DFT results

With MACE-MPA-0 (machine-learned potential), we obtain for the (11-20) surface of PtCu4Ga (space group P-3m1) (4.1 Å film) a γ_surf of 1.06 J m-2.
With rVV10, we obtain for Mg₅SSe₄(010) (space group #71) (thickness t = 10.8 Å) (remark: doubtful: it includes the strain energy of another functional's geometry) a γ_surf of 0.48 J m-2.